First-principles data

formula; case; functional; remark; result
unsupported 3-cation-layer HfO2 (100) slab cleaved from the tetragonal P42/nmc phase; Miller indices referred to a 3.6 × 3.6 × 5.2 Å cell, clean surface; r2SCAN+rVV10; "not checked against measurements; the film left that phase as it relaxed, and what it became depends on the search"; "CN_eff (cation layer 1 from the higher-E_vac side) 4.8; CN_eff (cation layer 2 from the higher-E_vac side) 4.9; CN_eff (cation layer 3 from the higher-E_vac side) 4.4"
H2O(ad) on a Rh(111) slab preloaded with 1.9 acac ligands per nm²; 1.57 nm² cell, acac: acetylacetonate; rev-vdW-DF2; "this method missed its lab check on clean surfaces; the clean surface's cell may differ in width"; shift in adsorption energy vs. the clean surface (positive if weaker) -0.30 eV